Calculated properties

| Formula | Space group | System | Method | Work function Φ [eV] |
|---|---|---|---|---|
| cubic O2Pa | Fm-3m | (311) surface plane, t_film = 8.1 Å | DFT-r2SCAN | 2.90 |
| hexagonal Al3RuTa2 | P6_3/mmc | (10-10) surface plane, t_film = 4.4 Å | DFT-HSE06 | 3.92 |